DFT results

Compound & Symmetry & Case & Theory & Remark & Isotropic ²⁷Al hyperfine coupling a [MHz] & Axial ²⁷Al hyperfine coupling b (A∥ = a + 2b) [MHz] \\
\hline
α-Al2O3 & R-3c & La on Al's site, charge +1, spin 1/2, about C1 symmetry, nucleus: Al with 6 O at 1.78 to 2.05 Å, 2.01 Å from the atom with the most spin & PBEsol on HSE06 geometries & the isotropic part lacks core polarization & -10.3 & 0.60 \\
2H-aluminium nitride & - & Al on the N site, charge +3, spin 1/2, about C1 symmetry, nucleus: Al with 4 N at 1.84 to 1.90 Å, 4.57 Å from the atom with the most spin & PBEsol on HSE06 geometries & this charge is never the stable one; the isotropic part lacks core polarization & 18.9 & 1.42 \\